compound & space group & functional & volume [A^3/atom] \\
\hline
PdAg5Sn2 & P3m1 & PET-OMAD-S (machine-learned potential) & 18.4 \\